Relaxed structures from a DFT study of W on Ga's site in GaAlSb2 (P-4m2)

They can include metastable forms and reference structures, such as a clean host or a free molecule. Learned potentials proposed many of the starting structures, and made any amorphous part.

A periodic cell (Al12Ga11Sb24W, charge +3), relaxed in r2SCAN+rVV10 with forces of up to 0.11 eV/Å left:
48
Lattice="-4.3383 -8.6766 -6.1288 4.3383 -8.6766 6.1288 -8.6766 4.3383 6.1288" pbc="T T T"
W -4.366 -8.637 -6.074
Al -6.526 -6.541 -3.064
Sb -6.514 -4.354 -1.563
Sb -2.188 -12.998 -1.517
Sb -6.488 -8.685 -1.518
Sb -2.179 -8.667 -1.5
Sb -2.2 -4.317 -1.507
Ga -4.346 -12.993 0.001
Ga -4.347 -8.683 0.019
Ga -8.624 -4.373 0.043
Ga -4.372 -4.364 0.011
Sb 0.04 -15.109 1.487
Sb -4.345 -10.859 1.533
Sb -0.011 -10.808 1.546
Sb -8.677 -6.55 1.521
Sb -4.34 -6.519 1.521
Sb -0.002 -6.516 1.538
Sb -8.654 -2.173 1.501
Sb -4.348 -2.19 1.514
Sb -0.005 -2.154 1.465
Al -6.526 -10.818 3.03
Al -2.184 -10.852 3.063
Al -10.81 -6.486 3.083
Al -6.5 -6.512 3.051
Al -2.177 -6.496 3.056
Al -10.778 -2.172 3.088
Al -6.508 -2.198 3.066
Al -2.218 -2.171 3.089
Sb -6.459 -8.685 4.589
Sb -2.167 -8.674 4.566
Sb -6.502 -4.357 4.605
Sb -2.152 -4.344 4.592
Sb -6.483 -0.013 4.595
Sb -6.599 -13.048 4.664
Sb 2.179 -8.673 4.675
Ga -8.646 -8.563 6.042
Ga -4.311 -8.677 6.128
Ga -8.656 -4.325 6.111
Ga -4.325 -4.33 6.098
Ga -8.662 -0.08 6.055
Ga -4.325 -0.02 6.114
Ga -0.103 -8.679 6.196
Sb -4.333 -6.492 7.617
Sb 0.002 -6.48 7.646
Sb -4.345 -2.189 7.632
Al -2.18 -6.565 9.145
Al -6.481 -6.539 9.152
Al -6.488 -2.113 9.176

A periodic cell (Al12Ga11Sb24W, charge +1, atomic moments summing to 1.7 μB), relaxed in r2SCAN+rVV10 with forces of up to 0.12 eV/Å left:
48
Lattice="-4.3383 -8.6766 -6.1288 4.3383 -8.6766 6.1288 -8.6766 4.3383 6.1288" pbc="T T T"
W -4.341 -8.672 -6.078
Al -6.533 -6.513 -3.048
Sb -2.183 -13.01 -1.528
Sb -6.498 -8.681 -1.522
Sb -2.174 -8.674 -1.525
Sb -6.51 -4.339 -1.53
Sb -2.188 -4.332 -1.532
Ga -4.344 -13.002 0.001
Ga -4.335 -8.675 0.006
Ga -8.656 -4.347 0.024
Ga -4.347 -4.347 0.004
Sb -0.002 -15.124 1.528
Sb -4.331 -10.846 1.521
Sb -0.001 -10.83 1.529
Sb -8.669 -6.521 1.52
Sb -4.33 -6.51 1.518
Sb 0.003 -6.523 1.527
Sb -8.668 -2.164 1.513
Sb -4.342 -2.176 1.516
Sb -0.008 -2.229 1.518
Al -6.511 -10.825 3.042
Al -2.17 -10.852 3.065
Al -10.827 -6.501 3.066
Al -6.497 -6.503 3.056
Al -2.167 -6.504 3.062
Al -10.818 -2.169 3.067
Al -6.506 -2.183 3.059
Al -2.197 -2.174 3.081
Sb -6.521 -13.013 4.613
Sb -6.49 -8.673 4.588
Sb -2.166 -8.679 4.585
Sb 2.167 -8.674 4.624
Sb -6.506 -4.345 4.597
Sb -2.167 -4.345 4.602
Sb -6.493 -0.009 4.585
Ga -4.327 -8.676 6.12
Ga -8.67 -8.622 6.076
Ga -8.672 -4.337 6.112
Ga -4.337 -4.339 6.119
Ga -8.674 -0.058 6.072
Ga -4.334 -0.003 6.121
Ga -0.04 -8.673 6.161
Sb -4.338 -6.506 7.633
Sb -4.337 -2.175 7.635
Sb -0.008 -6.49 7.652
Al -6.495 -6.524 9.173
Al -2.183 -6.529 9.177
Al -6.492 -2.143 9.177

A periodic cell (Al12Ga11Sb24W, charge -1), relaxed in r2SCAN+rVV10 with forces of up to 0.15 eV/Å left:
48
Lattice="-4.3383 -8.6766 -6.1288 4.3383 -8.6766 6.1288 -8.6766 4.3383 6.1288" pbc="T T T"
Al -2.161 -6.475 -3.051
Al -2.166 -10.844 -3.047
Al -6.506 -6.491 -3.047
Sb -2.16 -13.013 -1.523
Sb -6.517 -8.661 -1.515
Sb -2.151 -8.658 -1.525
Sb -6.508 -4.327 -1.51
Sb -2.153 -4.318 -1.52
W -0.007 -17.338 0.013
Ga -4.329 -13.006 0.002
Ga 0.002 -13.022 0.017
Ga -8.687 -8.659 0.006
Ga -4.327 -8.656 -0.011
Ga -0.002 -8.659 0.024
Ga -8.691 -4.322 -0.004
Ga -4.327 -4.315 0.004
Ga 0.005 -4.3 0.028
Sb 0.007 -15.208 1.537
Sb -4.323 -10.824 1.507
Sb 0.006 -10.841 1.518
Sb -8.677 -6.492 1.529
Sb -4.331 -6.494 1.523
Sb 0.006 -6.486 1.522
Sb -8.679 -2.155 1.523
Sb -4.338 -2.15 1.533
Sb 0 -2.111 1.54
Al -6.49 -10.836 3.05
Al -2.161 -10.846 3.067
Al 2.165 -10.847 3.061
Al -6.508 -6.497 3.068
Al -2.161 -6.504 3.071
Al 2.166 -6.5 3.066
Al -6.512 -2.156 3.066
Al -2.169 -2.17 3.09
Sb -6.545 -13.003 4.606
Sb -6.519 -8.67 4.591
Sb -2.178 -8.678 4.604
Sb 2.19 -8.678 4.617
Sb -6.517 -4.325 4.605
Sb -2.179 -4.341 4.619
Sb -6.514 0.012 4.6
Ga -4.351 -8.669 6.123
Ga -0.003 -8.668 6.127
Ga -4.35 -4.331 6.142
Sb -4.342 -6.506 7.649
Sb 0.004 -6.5 7.651
Sb -4.342 -2.153 7.65
Al -2.162 -6.498 9.187

A periodic cell (Al12Ga11Sb24W, charge -1, atomic moments summing to 1.5 μB), relaxed in r2SCAN+rVV10 with forces of up to 0.13 eV/Å left:
48
Lattice="-4.3383 -8.6766 -6.1288 4.3383 -8.6766 6.1288 -8.6766 4.3383 6.1288" pbc="T T T"
Al -2.175 -10.85 -3.039
Al -6.539 -6.478 -3.011
Al -2.166 -6.483 -3.038
Sb -2.157 -13.036 -1.534
Sb -6.519 -8.666 -1.508
Sb -2.149 -8.665 -1.521
Sb -6.511 -4.301 -1.496
Sb -2.154 -4.313 -1.52
Ga -0.008 -13.098 0.046
Ga -4.326 -8.663 -0.01
Ga 0.004 -8.679 0.017
W -12.922 -4.332 -0.022
Ga -8.702 -4.325 -0.012
Ga -4.325 -4.321 0.011
Ga 0 -4.271 0.05
Sb 0.006 -10.868 1.498
Sb -4.316 -10.838 1.492
Sb -8.699 -6.502 1.518
Sb -4.346 -6.504 1.524
Sb -0.004 -6.499 1.502
Sb -8.697 -2.161 1.519
Sb -4.339 -2.155 1.53
Sb -0.036 -15.277 1.602
Sb -0.037 -2.078 1.581
Al -6.492 -10.815 3.006
Al 2.159 -6.515 3.048
Al -2.156 -10.841 3.056
Al -6.527 -6.514 3.063
Al -2.167 -6.518 3.058
Al -6.523 -2.158 3.055
Al -2.199 -2.177 3.114
Sb -6.48 -13.019 4.481
Sb -6.532 -8.689 4.592
Sb -2.158 -8.683 4.594
Sb 2.248 -8.693 4.594
Sb -2.181 -4.363 4.613
Sb -6.519 -4.334 4.589
Sb -6.528 0.01 4.594
Ga -4.345 -8.692 6.094
Ga 0.05 -8.696 6.087
Ga -4.351 -4.355 6.127
Ga 0.01 -4.35 6.12
Ga -4.36 0.005 6.125
Sb -4.35 -6.534 7.626
Sb 0.026 -6.53 7.623
Sb -4.351 -2.172 7.631
Al -2.154 -6.543 9.129
Al -6.511 -6.519 9.168

A periodic cell (Al12Ga11Sb24W, charge -3), relaxed in r2SCAN+rVV10 with forces of up to 0.15 eV/Å left:
48
Lattice="-4.3383 -8.6766 -6.1288 4.3383 -8.6766 6.1288 -8.6766 4.3383 6.1288" pbc="T T T"
Al -2.223 -10.859 -3.035
Al -6.509 -6.454 -3.045
Al -2.225 -6.458 -3.037
Sb -2.173 -13.028 -1.513
Sb -6.521 -8.651 -1.54
Sb -2.126 -8.655 -1.519
Sb -6.464 -4.292 -1.47
Sb -2.12 -4.316 -1.492
Ga -8.68 -8.671 0.001
Ga -4.322 -8.656 -0.038
Ga -4.285 -4.301 0.047
Ga -0.044 -13.107 0.112
Ga -0.008 -8.679 0.07
Ga -8.622 -4.322 0.056
Ga 0.024 -4.249 0.111
Sb -0.03 -15.363 1.532
Sb -4.321 -10.829 1.467
Sb -4.349 -6.513 1.533
Sb 0.006 -6.493 1.548
Sb -0.012 -1.978 1.507
Sb 0.011 -10.864 1.553
Sb -8.698 -6.511 1.553
Sb -8.707 -2.147 1.561
Sb -4.343 -2.133 1.553
Al -6.483 -10.795 3.013
Al -2.181 -10.83 3.076
Al 2.17 -10.819 3.111
Al 2.16 -6.553 3.118
Al -6.527 -6.526 3.097
Al -2.181 -6.532 3.082
Al -6.523 -2.155 3.084
Al -2.149 -2.18 3.078
Sb -6.282 -13.011 4.432
Sb -6.576 -8.69 4.626
Sb -2.187 -8.685 4.622
Sb -2.187 -4.359 4.617
Sb -6.532 -4.335 4.62
Sb -6.521 0.016 4.613
Sb 2.417 -8.695 4.691
W -8.381 -12.998 6.005
Ga 0.112 -8.728 6.011
Ga -4.374 -8.693 6.108
Ga -4.351 -4.356 6.145
Ga -0.002 -4.395 6.148
Sb 0.026 -6.589 7.618
Sb -4.364 -6.538 7.65
Sb -4.359 -2.165 7.656
Al -2.147 -6.546 9.134

A periodic cell (Al12Ga11Sb24W, charge -3, atomic moments summing to 1.2 μB), relaxed in r2SCAN+rVV10 with forces of up to 0.12 eV/Å left:
48
Lattice="-4.3383 -8.6766 -6.1288 4.3383 -8.6766 6.1288 -8.6766 4.3383 6.1288" pbc="T T T"
Al -6.476 -6.473 -3.056
Al -2.173 -10.876 -3.03
Al -2.18 -6.459 -3.041
Sb -2.161 -13.062 -1.526
Sb -6.513 -8.652 -1.524
Sb -2.121 -8.662 -1.548
Sb -6.46 -4.3 -1.516
Sb -2.11 -4.297 -1.519
Ga -8.676 -8.672 0.003
Ga -4.302 -8.663 -0.034
Ga -0.002 -8.672 0.027
Ga -8.659 -4.328 -0.03
Ga -4.286 -4.303 -0.002
Ga -0.028 -13.139 0.076
Ga 0.023 -4.225 0.091
Sb 0.019 -15.355 1.543
Sb -0.005 -10.881 1.473
Sb -4.329 -10.839 1.474
Sb -8.687 -6.497 1.526
Sb -4.342 -6.498 1.509
Sb -0.014 -6.478 1.485
Sb -8.694 -2.171 1.526
Sb -4.327 -2.148 1.532
Sb 0.034 -2.002 1.549
Al -6.482 -10.874 3.042
Al -2.161 -10.836 3.043
Al 2.135 -10.842 3.045
Al -6.52 -6.533 3.066
Al -2.172 -6.513 3.058
Al 2.132 -6.537 3.051
Al -2.133 -2.164 3.077
Al -6.513 -2.149 3.059
Sb -6.5 -13.02 4.603
Sb -6.566 -8.705 4.592
Sb -2.23 -8.679 4.592
Sb 2.144 -8.696 4.587
Sb -2.185 -4.35 4.607
Sb -6.518 -4.338 4.589
Sb -6.516 0.008 4.607
Ga -4.394 -8.686 6.117
Ga -0.018 -8.689 6.085
Ga -4.349 -4.357 6.133
Ga 0.006 -4.377 6.128
Sb 0.016 -6.542 7.646
Sb -4.354 -2.175 7.649
Sb -4.349 -6.524 7.657
Al -2.146 -6.497 9.185
W -4.352 -4.343 12.161

A periodic cell (Al12Ga11Sb24W, charge -2, atomic moments summing to 2.2 μB), relaxed in r2SCAN+rVV10 with forces of up to 0.13 eV/Å left:
48
Lattice="-4.3383 -8.6766 -6.1288 4.3383 -8.6766 6.1288 -8.6766 4.3383 6.1288" pbc="T T T"
Al -2.162 -10.853 -3.011
Al -6.491 -6.471 -3.039
Al -2.162 -6.46 -3.016
Sb -2.152 -13.043 -1.515
Sb -6.515 -8.651 -1.511
Sb -2.133 -8.654 -1.516
Sb -6.46 -4.296 -1.51
Sb -2.111 -4.283 -1.507
Ga -8.68 -8.66 0.014
Ga -4.319 -8.657 -0.009
Ga -0.001 -8.664 0.039
Ga -8.647 -4.319 -0.016
Ga -4.29 -4.302 0.006
Ga -0.019 -13.14 0.091
Ga 0.025 -4.208 0.099
Sb -0.007 -10.872 1.481
Sb -4.326 -10.832 1.498
Sb -8.688 -6.487 1.533
Sb -4.35 -6.489 1.522
Sb -0.021 -6.467 1.487
Sb -8.691 -2.157 1.532
Sb -4.331 -2.142 1.537
Sb 0.017 -15.35 1.59
Sb 0.027 -1.993 1.587
Al -6.49 -10.836 3.043
Al 2.139 -10.843 3.039
Al 2.126 -6.499 3.045
Al -2.156 -10.825 3.058
Al -6.525 -6.51 3.079
Al -2.174 -6.505 3.062
Al -2.153 -2.154 3.09
Al -6.515 -2.137 3.069
Sb 2.106 -8.674 4.548
Sb -6.449 -13.003 4.567
Sb -6.559 -8.686 4.605
Sb -2.22 -8.667 4.604
Sb -6.523 -4.32 4.601
Sb -2.182 -4.342 4.609
Sb -6.515 0.024 4.615
Ga -4.386 -8.673 6.122
Ga -0.02 -8.676 6.099
Ga 0.006 -4.352 6.128
Ga -4.349 -4.34 6.136
Sb 0.02 -6.521 7.647
Sb -4.344 -6.509 7.658
Sb -4.353 -2.164 7.656
Al -2.146 -6.5 9.18
W -4.348 -4.332 12.144

A periodic cell (Al12Ga11Sb24W, charge -2, atomic moments summing to 3.4 μB), relaxed in r2SCAN+rVV10 with forces of up to 0.10 eV/Å left:
48
Lattice="-4.3383 -8.6766 -6.1288 4.3383 -8.6766 6.1288 -8.6766 4.3383 6.1288" pbc="T T T"
Al -6.484 -6.462 -3.07
Al -2.178 -10.872 -3.05
Al -2.18 -6.441 -3.043
Sb -6.505 -8.658 -1.55
Sb -2.155 -8.655 -1.566
Sb -2.165 -13.043 -1.522
Sb -6.472 -4.302 -1.512
Sb -2.131 -4.291 -1.498
Ga -0.032 -13.001 0.041
Ga -8.661 -8.667 0.009
Ga -4.321 -8.661 -0.032
Ga -0.013 -8.663 -0.009
W -12.987 -4.329 0.029
Ga -8.648 -4.311 -0.014
Ga -4.308 -4.304 0.008
Ga 0.014 -4.328 0.051
Sb -4.341 -10.828 1.485
Sb -0.025 -10.816 1.507
Sb -8.679 -6.486 1.526
Sb -4.344 -6.497 1.51
Sb -0.017 -6.517 1.517
Sb -8.685 -2.157 1.541
Sb -4.328 -2.135 1.523
Sb 0.02 -15.132 1.552
Sb 0.012 -2.199 1.561
Al -6.483 -10.848 3.072
Al -2.187 -10.825 3.059
Al 2.127 -10.818 3.07
Al -6.512 -6.505 3.071
Al -2.184 -6.511 3.069
Al 2.14 -6.54 3.073
Al -2.152 -2.184 3.074
Al -6.499 -2.136 3.067
Sb -6.457 -12.998 4.598
Sb -6.545 -8.671 4.612
Sb -2.229 -8.67 4.609
Sb 2.175 -8.684 4.599
Sb -2.196 -4.351 4.622
Sb -6.508 -4.32 4.601
Sb -6.505 0.023 4.617
Ga -4.382 -8.662 6.147
Ga -0.001 -8.672 6.068
Ga 0.001 -4.355 6.125
Ga -4.351 -4.346 6.164
Sb 0.017 -6.529 7.636
Sb -4.349 -6.509 7.692
Sb -4.342 -2.161 7.672
Al -2.135 -6.475 9.203

A periodic cell (Al12Ga11Sb24W, atomic moments summing to 0.9 μB), relaxed in r2SCAN+rVV10 with forces of up to 0.14 eV/Å left:
48
Lattice="-4.3383 -8.6766 -6.1288 4.3383 -8.6766 6.1288 -8.6766 4.3383 6.1288" pbc="T T T"
Al -6.523 -6.507 -3.049
Sb -2.165 -13.015 -1.526
Sb -6.506 -8.676 -1.519
Sb -2.164 -8.672 -1.524
Sb -6.497 -4.336 -1.526
Sb -2.16 -4.332 -1.536
Ga -4.336 -13.007 -0.004
Ga -4.332 -8.672 0.001
Ga 0.001 -8.677 0.002
Ga -8.666 -4.343 -0.005
Ga -4.328 -4.333 -0.004
W -0.009 0 0.006
Sb 0.002 -15.204 1.537
Sb -4.329 -10.843 1.517
Sb -0.001 -10.844 1.516
Sb -8.672 -6.511 1.52
Sb -4.333 -6.503 1.518
Sb 0.001 -6.514 1.517
Sb -8.671 -2.17 1.51
Sb -4.342 -2.167 1.519
Sb -0.004 -2.157 1.526
Al -6.506 -10.829 3.045
Al -2.163 -10.849 3.066
Al -10.83 -6.505 3.073
Al -6.505 -6.506 3.06
Al -2.166 -6.512 3.062
Al -10.82 -2.165 3.07
Al -6.51 -2.176 3.059
Al -2.187 -2.171 3.079
Sb -6.527 -13.013 4.601
Sb -6.512 -8.675 4.59
Sb -2.177 -8.681 4.597
Sb 2.169 -8.682 4.601
Sb -6.513 -4.341 4.598
Sb -2.169 -4.345 4.598
Sb -6.505 -0.007 4.591
Ga -8.671 -8.68 6.128
Ga -4.344 -8.68 6.117
Ga -0.02 -8.675 6.135
Ga -4.34 -4.34 6.122
Ga -8.67 -0.007 6.123
Ga -4.342 0.002 6.124
Sb -4.339 -6.51 7.635
Sb -0.003 -6.499 7.648
Sb -4.342 -2.171 7.638
Al -6.506 -6.527 9.171
Al -2.174 -6.525 9.18
Al -6.507 -2.149 9.179

A periodic cell (Al12Ga11Sb24W, atomic moments summing to 2.3 μB), relaxed in r2SCAN+rVV10 with forces of up to 0.13 eV/Å left:
48
Lattice="-4.3383 -8.6766 -6.1288 4.3383 -8.6766 6.1288 -8.6766 4.3383 6.1288" pbc="T T T"
Al -2.171 -10.851 -3.046
Al -6.553 -6.477 -3.004
Al -2.165 -6.482 -3.042
Sb -2.165 -13.032 -1.532
Sb -6.51 -8.671 -1.515
Sb -2.16 -8.667 -1.528
Sb -6.537 -4.303 -1.492
Sb -2.187 -4.314 -1.511
Ga -4.328 -8.666 -0.008
W -12.922 -4.326 0.04
Ga -8.708 -4.331 0.021
Ga -4.354 -4.329 0.02
Sb 0.005 -10.854 1.514
Sb -4.315 -10.841 1.492
Sb -8.694 -6.515 1.521
Sb -4.342 -6.509 1.522
Sb 0.001 -6.504 1.513
Sb -8.695 -2.156 1.522
Sb -4.341 -2.159 1.527
Sb -0.046 -15.168 1.607
Sb -0.046 -2.176 1.583
Al -6.491 -10.821 3
Al -2.165 -10.847 3.058
Al -6.518 -6.51 3.057
Al -2.169 -6.511 3.059
Al -6.519 -2.165 3.054
Al -2.211 -2.187 3.119
Sb -6.484 -13.02 4.493
Sb -6.503 -8.689 4.581
Sb -2.143 -8.682 4.587
Sb 2.246 -8.687 4.61
Sb -2.183 -4.366 4.62
Sb -6.512 -4.338 4.588
Sb -6.513 0.01 4.583
Ga -8.668 -8.699 6.118
Ga -4.328 -8.69 6.097
Ga 0.042 -8.691 6.108
Ga -4.352 -4.357 6.129
Ga -8.672 -4.338 6.122
Ga 0.005 -4.345 6.121
Ga -8.677 0.017 6.115
Ga -4.349 0.002 6.118
Sb -4.347 -6.534 7.625
Sb 0.024 -6.521 7.625
Sb -4.343 -2.172 7.624
Al -2.157 -6.539 9.125
Al -6.499 -6.519 9.171
Al -6.498 -2.17 9.174

A periodic cell (Al12Ga11Sb24W, charge +2, atomic moments summing to 1.1 μB), relaxed in r2SCAN+rVV10:
48
Lattice="-4.3383 -8.6766 -6.1288 4.3383 -8.6766 6.1288 -8.6766 4.3383 6.1288" pbc="T T T"
Al -6.512 -6.522 -3.069
Sb -2.172 -13.001 -1.531
Sb -6.49 -8.682 -1.528
Sb -2.152 -8.678 -1.525
Sb -6.504 -4.353 -1.539
Sb -2.165 -4.341 -1.538
Ga -4.334 -13.005 -0.016
Ga -4.323 -8.677 -0.018
Ga -8.646 -4.354 0.009
Ga -4.333 -4.347 -0.026
Sb 0.015 -15.136 1.501
Sb -4.324 -10.848 1.523
Sb 0.012 -10.833 1.524
Sb -8.664 -6.529 1.514
Sb -4.318 -6.512 1.514
Sb 0.014 -6.508 1.526
Sb -8.665 -2.175 1.508
Sb -4.332 -2.188 1.52
Sb 0.008 -2.193 1.5
Al -6.508 -10.831 3.029
Al -6.488 -6.497 3.036
Al -6.501 -2.185 3.044
Al -2.158 -10.853 3.057
Al -10.822 -6.495 3.053
Al -2.157 -6.501 3.055
Al -10.816 -2.177 3.053
Al -2.18 -2.171 3.064
Sb -6.509 -13.018 4.619
Sb -6.491 -8.676 4.581
Sb -2.176 -8.683 4.588
Sb 2.14 -8.683 4.622
Sb -6.504 -4.345 4.605
Sb -2.163 -4.336 4.599
Sb -6.495 -0.011 4.587
Ga -4.339 -8.678 6.107
W 4.323 -8.662 6.132
Ga -8.661 -8.618 6.069
Ga -8.662 -4.327 6.126
Ga -4.332 -4.338 6.104
Ga -8.666 -0.036 6.078
Ga -4.333 -0.011 6.101
Ga -0.055 -8.678 6.158
Sb -4.329 -6.508 7.629
Sb -4.336 -2.179 7.634
Sb 0.001 -6.491 7.654
Al -6.481 -6.529 9.158
Al -2.175 -6.531 9.166
Al -6.488 -2.139 9.172

A periodic cell (Al24Ga23Sb48W, atomic moments summing to 0.8 μB), relaxed in r2SCAN+rVV10 with forces of up to 0.12 eV/Å left:
96
Lattice="8.6766 0 -12.2576 4.3383 13.0149 -6.1288 8.6766 4.3383 12.2576" pbc="T T T"
Sb 10.842 8.68 -13.783
Sb 10.847 13.018 -13.773
Sb 15.185 13.014 -13.78
Ga 8.679 4.345 -12.256
Ga 13.015 8.678 -12.261
Ga 13.018 13.014 -12.254
Sb 8.676 2.139 -10.747
Sb 8.679 6.518 -10.739
Sb 13.015 6.511 -10.738
Sb 13.016 10.848 -10.733
Sb 8.674 10.853 -10.729
Sb 17.355 15.185 -10.731
Al 10.858 2.165 -9.192
Al 6.51 6.508 -9.197
Al 10.846 6.506 -9.198
Al 10.848 10.845 -9.193
Al 15.188 10.845 -9.197
Sb 6.504 4.334 -7.656
Sb 10.851 4.341 -7.652
Sb 6.503 8.674 -7.651
Sb 10.843 8.675 -7.653
Sb 15.187 8.68 -7.653
Sb 6.48 13.019 -7.651
Sb 10.857 13.017 -7.655
Sb 15.189 13.014 -7.653
Ga 4.335 4.33 -6.126
Ga 8.678 4.337 -6.134
Ga 13.021 4.339 -6.126
Ga 4.336 8.664 -6.12
Ga 8.675 8.675 -6.132
Ga 13.017 8.678 -6.133
Ga 8.681 13.01 -6.14
Ga 13.022 13.016 -6.133
Ga 17.357 13.014 -6.132
Sb 4.336 2.167 -4.602
Sb 8.679 2.174 -4.606
Sb 4.333 6.494 -4.601
Sb 8.679 6.51 -4.609
Sb 13.013 6.516 -4.602
Sb 8.681 10.846 -4.608
Sb 17.351 10.85 -4.608
Sb 4.332 10.86 -4.608
Sb 13.017 10.851 -4.608
Sb 13.016 15.187 -4.607
Sb 17.347 15.185 -4.61
Al 6.51 2.167 -3.066
Al 10.846 2.169 -3.062
Al 6.508 6.504 -3.07
Al 10.843 6.508 -3.063
Al 15.185 6.52 -3.069
Al 6.521 10.845 -3.064
Al 10.848 10.84 -3.068
Al 15.185 10.844 -3.066
Al 19.517 10.846 -3.067
Al 10.845 15.182 -3.07
Al 15.184 15.18 -3.065
Al 19.501 15.19 -3.057
Sb 2.168 4.347 -1.522
Sb 6.505 4.338 -1.525
Sb 10.832 4.342 -1.525
Sb 15.205 4.342 -1.511
Sb 6.508 8.676 -1.527
Sb 10.851 8.677 -1.519
Sb 15.186 8.68 -1.522
Sb 10.846 13.013 -1.527
Sb 15.18 13.014 -1.524
Ga 4.339 4.338 -0.002
Ga 8.669 4.338 0
Ga 13.005 4.336 -0.007
Ga 8.679 8.673 -0.002
Ga 13.019 8.675 0.002
Ga 8.68 13.013 -0.002
Ga 13.014 13.014 -0.002
Ga 17.348 13.024 -0.001
Sb 4.339 2.17 1.517
Sb 8.676 6.509 1.526
Sb 13.009 6.508 1.521
Sb 8.682 10.848 1.519
Sb 13.015 10.85 1.522
Sb 13.012 15.19 1.518
Al 6.505 6.508 3.063
Al 10.846 6.509 3.065
Al 15.168 6.501 3.068
Al 10.848 10.844 3.063
Al 10.849 15.171 3.061
Al 15.177 15.171 3.059
Sb 6.507 4.338 4.601
Sb 10.845 4.34 4.601
Sb 10.845 8.678 4.607
Sb 10.849 13.012 4.605
Ga 8.677 4.338 6.123
Ga 13.011 4.336 6.13
Ga 8.678 8.676 6.128
W 13.018 17.34 6.121
Sb 8.673 6.507 7.648
Al 10.837 6.527 9.187

A periodic cell (Al24Ga23Sb48W, charge +1, atomic moments summing to 1.7 μB), relaxed in r2SCAN+rVV10:
96
Lattice="8.6766 0 -12.2576 4.3383 13.0149 -6.1288 8.6766 4.3383 12.2576" pbc="T T T"
Sb 10.846 8.678 -13.78
Sb 10.844 13.014 -13.772
Sb 15.185 13.017 -13.771
Ga 13.015 8.677 -12.258
Ga 13.015 13.011 -12.25
W 8.674 0.002 -12.249
Sb 8.671 2.193 -10.743
Sb 8.678 6.51 -10.728
Sb 13.016 6.508 -10.739
Sb 8.68 10.84 -10.737
Sb 13.013 10.842 -10.735
Sb 17.348 15.187 -10.742
Al 10.87 2.162 -9.187
Al 10.851 6.508 -9.196
Al 10.847 10.844 -9.193
Al 15.182 10.845 -9.197
Al 15.184 15.182 -9.195
Sb 6.514 4.341 -7.655
Sb 10.843 4.336 -7.66
Sb 6.517 8.667 -7.659
Sb 10.849 8.676 -7.656
Sb 15.184 8.677 -7.658
Sb 6.514 13.013 -7.654
Sb 10.848 13.016 -7.658
Sb 15.179 13.013 -7.659
Ga 8.681 4.335 -6.13
Ga 13.02 4.335 -6.14
Ga 8.685 8.668 -6.133
Ga 13.021 8.677 -6.135
Ga 8.706 13.016 -6.102
Ga 13.015 13.012 -6.129
Ga 17.34 13.007 -6.134
Sb 4.34 2.169 -4.61
Sb 8.678 2.169 -4.609
Sb 4.341 6.496 -4.607
Sb 8.677 6.504 -4.609
Sb 13.012 6.502 -4.614
Sb 4.337 10.826 -4.612
Sb 8.683 10.835 -4.609
Sb 13.01 10.843 -4.613
Sb 17.347 10.844 -4.609
Sb 13.011 15.183 -4.615
Sb 17.34 15.173 -4.608
Al 6.508 2.17 -3.068
Al 6.511 6.509 -3.068
Al 10.847 6.511 -3.069
Al 15.189 6.531 -3.087
Al 10.851 10.846 -3.064
Al 6.533 10.853 -3.053
Al 15.177 10.856 -3.074
Al 19.517 10.858 -3.077
Al 15.171 15.185 -3.066
Al 19.492 15.19 -3.054
Sb 6.514 4.338 -1.531
Sb 10.84 4.34 -1.534
Sb 15.17 4.34 -1.519
Sb 2.178 4.351 -1.536
Sb 6.502 8.676 -1.527
Sb 10.843 8.676 -1.528
Sb 15.171 8.685 -1.535
Sb 10.845 13.017 -1.53
Sb 15.18 13.017 -1.528
Ga 4.348 4.347 -0.011
Ga 8.678 4.34 0.001
Ga 12.976 4.339 0.029
Ga 8.677 8.679 -0.008
Ga 13.008 8.684 -0.005
Ga 17.349 8.721 -0.043
Ga 8.687 13.011 0
Ga 13.012 13.007 -0.01
Ga 17.345 13.012 -0.008
Ga 17.346 17.35 0.001
Sb 4.348 2.183 1.517
Sb 8.673 6.511 1.515
Sb 13.003 6.519 1.521
Sb 8.671 10.843 1.517
Sb 13.009 10.847 1.519
Sb 13.011 15.182 1.504
Al 10.848 15.161 3.044
Al 15.174 15.156 3.041
Al 6.513 2.172 3.065
Al 6.508 6.512 3.058
Al 10.835 6.51 3.063
Al 15.154 6.502 3.077
Al 10.84 10.84 3.053
Al 15.177 10.839 3.054
Sb 6.509 4.344 4.597
Sb 10.848 4.34 4.599
Sb 10.843 8.677 4.598
Sb 10.829 13.008 4.597
Ga 8.679 4.338 6.115
Ga 8.675 8.684 6.117
Ga 13.009 8.671 6.116
Ga 13.009 12.973 6.09
Sb 8.675 6.509 7.633
Al 10.837 6.534 9.171
